Calculated properties

Compound; Space group; Case; Theory; Calculated energy gap [eV]
AlBN2; R3m, rhombohedral; -; SCAN+rVV10; 3.70
LaYO2Te; I4mm, tetragonal; -; r2SCAN; 2.02
Hf3RhCu2; P4/mmm; (110) surface, 9.2 Å film; HSE12; 0.00
CaIr2Sn2; P4/nmm, tetragonal; -; HSE06; 0.00
Zr2Au2AlGa; P-4m2, tetragonal; -; DD-r2SCANH; 0.99
BaSrRhGe (11-20); R3m, rhombohedral; t_film = 4.3 Å; HSE06; 0.00
Na4UO5 (001); I4/m, tetragonal; t_film = 9.2 Å; HISS+SOC; 4.29
ZnAl2Se2S2; P-42m, tetragonal; -; r2SCAN0; 4.19